Y4N2O3 [C2/m]
functional: PBEsol
remark: doubtful
harmonic mean of the directional hole effective masses: 1.722 m0

In2MnZnF6 [Fm-3m]
functional: OFR2
remark: doubtful
harmonic mean of the directional hole effective masses: 1.988 m0

Zn3In3AsP2Te3 [Cm, No. 8]
functional: r2SCAN
harmonic mean of the directional hole effective masses: 0.205 m0
highest zone-center phonon frequency of the computed cell: 326.9 cm^-1
formation energy referenced to the R3m phases of ZnInAsTe and ZnInPTe: 0.029 meV per atom

Ga3Al2Bi2Sb3 [C2, No. 5]
functional: HSE06
harmonic mean of the directional hole effective masses: 0.063 m0
formation energy referenced to the C2 phases of Ga3Al2Sb5 and Ga3Al2Bi5: 5.967 meV per atom